Computed values

Compound & Symmetry & System & Theory & Vacuum work function [eV] \\
\hline
Co$_2$La$_2$Mg & Immm & (010) facet, thickness t = 5.7 Å & PBEsol & 3.56 \\
AsBa$_2$ & Fm-3m & (110) facet, thickness t = 13.6 Å & vdW-DF2 & 1.17 \\
AuPd$_4$W & Pmmm & (110) facet, thickness t = 6.8 Å & HSE12 & 5.03 \\
IrRhTa & P6$_3$/mmc & (10-10) facet, thickness t = 7.6 Å & vdW-DF2 & 3.92 \\